DFT results

formula  symmetry  system  theory  remark  highest zone-center phonon frequency [cm-1]
CuAlGe2O6  R3  at a pressure of 8 GPa  GGA-PBEsol  without LO-TO splitting  724